Within DFT-r2SCAN, tetragonal (P42/nmc) Hf0.5Zr0.5O2 with Sn on 6.25% of the cation sites (clamped to the polar phase's (111) plane at +2% biaxial strain, in its own lowest orientation, one quasi-random Hf15Zr15Sn2O64 cell) (remark: the same calculation in r2SCAN+rVV10 missed its lab check; the tetragonal cell is distorted, and is tetragonal only on average) is found to have a tr(ε^S)/3 (static, relative) of 46.4, a clamped out-of-plane static dielectric constant, with the fourfold axis tilted about 55° from the normal of 28.8, a minimum principal static dielectric constant (clamped, constant strain) of 17.5, a second-largest principal static permittivity at constant strain of 33.8 and an ε_max^S (static, largest principal value) of 87.9. An In atom (with a share of the trapped electrons; neighbours O at 2.18 and 2.19 Å; nearest metal Zn at 3.06 Å; 3.56 Å from the defect) at interstitial H (charge -1; as a hydroxyl; nearest metals Zn at 2.4 Å, In at 2.5 Å, Zn at 2.6 Å, Zn at 3.0 Å and In at 3.0 Å) in amorphous 2:1:2 indium-gallium-zinc oxide was studied in LAK ΔSCF on r2SCAN geometries (remark: not checked against measurements; a learned potential made the glass; it may ionize in a larger cell; metals trap two of the electrons, and in HSE06 such forms are almost never as stable as charge +1; includes a lasting rearrangement of the glass; without the cell's charged background, about 0.2 eV higher per unit of positive charge), where its core-electron binding energy shift ΔCEBE of In 3d from the In mean in the defect-free film equals -0.52 eV. Within r2SCAN ΔSCF on r2SCAN+rVV10 geometries, a C atom (in CH3; bonded to 3 H, and to Zn of the surface) of the adsorbed product of the step AlMe3 → AlMe2* + Me* on bare wurtzite ZnO(10-10) (coverage 0.75 per nm²) (remark: its lab check passed, but had no case like this; the product may have lower forms) is found to have a C 1s core-level binding energy (CLBE, from the surface's pre-adsorption vacuum level, aligned to one measured peak) of 287.87 eV. Within DLPNO-CCSD(T)/CBS//B3LYP-D4 plus ωB97M-V/SMD solvation, Si–C scission (cluster: Si(OH)₃-CH₃, model for: low-k SiCOH, etchant: aq. F⁻) (1 additional explicit water molecule(s), etchant 1 mol/L, associative pathway) (remark: this method missed its lab check; B3LYP-D4 and ωB97M-V disagree, so the saddle may be misplaced; with so few waters the barrier may be far off) is found to have a Gibbs energy of activation at 25 °C taken as the largest increase from the reactants or any preceding minimum of 133.5 kJ mol⁻¹ and a log₁₀(k_TST/s⁻¹) per bond (25 °C, [etchant] = 1 M) of -10.6. Within DFT-r2SCAN, an O atom (bonded to 3 In and 1 Zn; 2.93 Å from the defect) at interstitial H (charge -1; as H on metal; nearest metals Zn at 1.9 Å, In at 2.0 Å, Zn at 2.1 Å, Zn at 2.8 Å and In at 3.3 Å) in a-In-Zn-O (cation ratio In:Zn = 2:1) (remark: not checked against measurements; a learned potential made the glass; usually not the lowest form at this charge; without the cell's charged background, about 0.2 eV higher per unit of positive charge; with the core hole its sign may differ) is found to have an initial-state oxygen 1s core-electron binding energy minus its mean value in the film without defects of -0.34 eV and an initial-state O 1s core-level shift (CLS) from the same atom's binding energy in the pristine structure of -0.08 eV. Within PBE0-D3(BJ)//ωB97X-D3(BJ), the gas-phase dissociation Ru(vtms)(CO)4 → Ru(CO)4 + SiMe3(vinyl) (vtms: vinyltrimethylsilane) (remark: not checked against measurements) is found to have a bond dissociation energy at 0 K of 1.28 eV. Within r2SCAN+rVV10, a free-standing (101) film of 8 cation layers cut from polar orthorhombic (Pca21) Hf0.5Zr0.5O2 (polar axis c, Hf and Zr in alternate planes, with 1 HF taken up on each face per 37 Å² cell) (remark: not checked against measurements; it may have no barrier to the lower form; only metastable) is found to have a ⟨d_bond⟩ in cation layer 1 from the P+ face of 2.080 Å, a ⟨d_bond⟩ in cation layer 2 from the P+ face of 2.118 Å, a ⟨d_bond⟩ in cation layer 3 from the P+ face of 2.132 Å, a ⟨d_bond⟩ in cation layer 4 from the P+ face of 2.124 Å, a ⟨d_bond⟩ in cation layer 5 from the P+ face of 2.124 Å and a ⟨d_bond⟩ in cation layer 6 from the P+ face of 2.130 Å. Within r2SCAN+rVV10, SiH2Cl2 adsorbed on bare TaC(100) (coverage 0.78 per nm², intact) (remark: at best metastable, as a reacted form is lower in r2SCAN+rVV10) is found to have an E_def(surface) of 0.49 eV, an adsorbate contribution to the deformation energy of 2.65 eV, an interaction energy of the deformed adsorbate and surface of -5.04 eV, a ΔEc,nl on adsorption (nonlocal dispersion term) of -0.48 eV, an adsorption-induced change in zero-point energy of 0.01 eV and a maximum adsorbate vibrational wavenumber (harmonic approximation) of 1531 cm⁻¹. A surface Al atom (bonded to 4 O, and to Cl of the adsorbate; 1.0 Å below the adsorbate-free surface's top heavy atom) beside reacted BCl3 (split into BCl2 (on Al and O) and Cl (on Al)) on clean a-Al₂O₃ slab (adsorbate coverage of 0.90 per nm²) was studied in r2SCAN+rVV10 (remark: one small patch, and a learned potential made the glass; other products may be lower), where its minimum bond distance r_min(Al–O) equals 1.81 Å, its d_max(Al–O) equals 1.93 Å and its length of the Al-Cl bond to the adsorbed species equals 2.19 Å. Within RPBE-D3//r2SCAN+rVV10, SiH2(NHtBu)2 adsorbed on Si(111), with one Cl on each top Si atom (associative (non-dissociative) adsorption at 0.65 nm⁻²) (remark: not checked against measurements) is found to have an electronic adsorption energy ΔE_ads, exothermic negative of -0.48 eV. the reaction Ni(tmeda)Cl* + Al(CH3)3Cl* → Ni(tmeda)(CH3)Cl* + Al(CH3)2Cl* on Al-terminated NiAl(100) (tmeda: tetramethylethylenediamine) was studied in RPBE//rev-vdW-DF2 (remark: this method puts whole depositions too far uphill; a bond is so stretched that an adsorbate may be little more than its pieces), where its energy of reaction with all species adsorbed separately equals 0.04 eV. Within CCSD(T) with measured sublimation enthalpies, the reaction Pt(CH3)2(cod)(g) + CH3CH(CH3)OH(g) → Pt(s) + CH3C(CH3)O(g) + 5 C2H2(g) + 5 H2(g) (cod: 1,5-cyclooctadiene) is found to have a reaction enthalpy at 298 K of 11.21 eV. Within DFT-HSE06, In-site Zn complexed with O-site N (Zn_In–N_O) in cubic In₂O₃ (charge +3, spin 1/2, on the In site with 6 O at a mean 2.19 Å, about C1 symmetry, nucleus: In with 6 O at 2.12 to 2.31 Å, 3.39 Å from the atom with the most spin) (remark: the isotropic part lacks core polarization) is found to have an indium-115 isotropic HFC constant of 43.0 MHz and a ¹¹⁵In anisotropic HF coupling A_aniso (A∥ = A_iso + 2A_aniso) of 4.82 MHz. the reaction Rh(CH2CHCHCH2)(Cp)* → Rh(CH2CHCHCH2)* + (Cp)* on Rh(111) precovered with 7.6 CO per nm² (simulation cell of 1.57 nm² in the surface plane) was studied in harmonic transition-state theory on r2SCAN+rVV10//rev-vdW-DF2 (remark: the same calculation in rev-vdW-DF2 missed its lab check on clean surfaces' barriers; the slab's lower magnetic state isn't used; may be too fast, as any rise to the separated fragments isn't counted), where its log10(reaction probability per collision from the gas) at 300 °C, site blocking by the layer ignored equals 0.0. Within DD-PBE0 on HSE06 geometries, Li on Ga's site in beta-Ga2O3 (space group C2/m) (charge 0, spin 1, on the Ga site with 4 O at a mean 1.84 Å, about C1 symmetry, nucleus: Ga with 4 O at 1.82 to 1.89 Å, 3.54 Å from the atom with the most spin) (remark: the isotropic part lacks core polarization) is found to have an isotropic hyperfine parameter a(⁶⁹Ga) of -40.1 MHz and an axial hyperfine coupling constant b of ⁶⁹Ga (with A∥ = a + 2b) of 0.68 MHz. the aqueous cleavage of the Al-N bond of AlCl2(H2O)-NHAl(OH)2(H2O) (a cluster model of AlN) by HF with H3O⁺ (3 further explicit waters, etchant at 1 mol/L, its parts already together, a path on which the metal first binds the new group) was studied in r2SCAN-D4/SMD//B3LYP-D4 (remark: this method missed its lab check; the metal has fewer neighbors than in many solids, so may react far more easily than its film; the metal may hold too few waters; ωB97M-V's barriers on metals are below measured ones; forms with a further bridge, which can be much lower, were left out), where its Gibbs energy of activation at 25 °C taken as the largest increase from the reactants or any preceding minimum equals 56.5 kJ mol⁻¹ and its log10 of the reaction rate per bond in 1/s from the Eyring equation at 25 °C with the preassociated etchant complex at 1 M equals 2.9. Within DFT-r2SCAN, an O atom (bonded to 3 In; 3.96 Å from the defect) at an O vacancy (charge 0; the missing O was bonded to 3 Ga; nearest metals Ga at 1.4 Å, Ga at 1.7 Å, Ga at 2.0 Å, Ga at 3.3 Å and Ga at 3.7 Å) in amorphous 1:4:1 indium-gallium-zinc oxide (remark: such values missed their lab check; a learned potential made the glass; includes a lasting rearrangement of the glass) is found to have a ¹⁷O quadrupole coupling constant (C_Q) of 4.98 MHz and a ηQ of 0.21. Within DFT-PBEsol, ZrN (space group Fm-3m) (under a constant hydrostatic tension of 2 GPa, in tension along [100], other stresses relaxed, stress and strain counted from the hydrostatic state) (remark: not checked against measurements; in r2SCAN an instability sets in before the peak) is found to have an ideal tensile strength (ITS, first local maximum in true stress) of 30.0 GPa and an engineering strain corresponding to the ideal tensile strength of 12.5 %. Within TASK, a regular As-As bond with added Cl near the interface of Al2O3 on As-terminated In0.5Ga0.5As(001) (1.2 Å into the In0.5Ga0.5As from interface 1, the upper As-terminated (001) face of In0.5Ga0.5As against Al2O3) (remark: one site in one model; shallow levels aren't counted; the passivant doesn't stay bonded at the defect; includes a wider rearrangement of the stack) is found to have a preferred charge state in the p-type limit (Fermi level at the In₀.₅Ga₀.₅As VBM) of 0.00 e and a stable charge state at the CBM of In₀.₅Ga₀.₅As of -1 e. Zr-site Au (Au_Zr) in monoclinic O₂Zr (total magnetic moment 1 μB for q = +2 and 0 μB for q = +1, metastable configuration at q = +1) was studied in HISS (remark: such values missed their lab check), where its vertical emission energy for radiative electron capture at charge state +2 equals 3.92 eV. Within PBEsol on HSE06 geometries, O-site F complexed with O-site C (F_O–C_O) in HfO₂ (space group #29) (charge 0, spin 1/2, on the O site with 3 Hf at a mean 2.10 Å and the O site with 4 Hf at a mean 2.18 Å, about C1 symmetry, nucleus: Hf with 6 O at 2.07 to 2.30 Å and 1 C at 2.23 Å, 2.23 Å from the atom with the most spin) (remark: this charge is never the stable one; the electron may be partly the host's own) is found to have a local spin population from Voronoi analysis of 0.041 electrons. defect complex of C_O and H near the interface of amorphous HfO₂ on amorphous InGaZnO₄ (0.9 Å into the a-InGaZnO₄ from interface 1) was studied in DFT-r2SCAN (remark: one site in one model; one charge is only metastable; the glass itself may hold the carrier; includes a wider rearrangement of the stack; the same calculation in HSE06 missed its lab check), where its (+2/+1) charge transition level above the VBM of amorphous InGaZnO₄ equals 1.97 eV and its (0/-1) charge transition level above the VBM of amorphous InGaZnO₄ equals 1.94 eV. Within ωB97X-D3(BJ), the product complex of the gas-phase reaction Hf(N(CH3)2)3Cp + SiH(NH2)3 → HfH(N(CH3)2)3 + Si(NH2)3(cyclo[CHCHCHCHCH]) (singlet; second reactant: a molecular model of a hydride on nitride; surface modeled: silicon nitride) is found to have an entropy difference ΔS vs. free reactants (298 K, 1 bar) of -231.3 J/(mol K), a hafnium–nitrogen interatomic distance (shorter additional reactant–reactant bond) of 2.38 Å, a Hf–N Mayer bond order (shorter extra bond linking the reactants) of 0.38, a Hf–N bond length for the longer additional bond between the two reactants of 2.41 Å, a Hf–N Mayer bond order (longer extra bond linking the reactants) of 0.36 and a length of the extra nitrogen-silicon bond connecting the two reaction partners of 1.98 Å. The band of the antisymmetric Pt-C stretch of CH3 bonded to Pt (one mode per cell) at the reacting site after the step Pt(MeCp)Me3 → C9H15Pt* + H* (Pt(MeCp)Me3 dissociates at a C-H bond of the ring's methyl) on Ir(111), with a quarter layer of O in fcc hollows (2×2) (1.0 nm² cell) was studied in rev-vdW-DF2 (remark: such values missed their lab check in r2SCAN+rVV10; the product may have lower forms), where its harmonic vibrational frequency equals 540 cm⁻¹.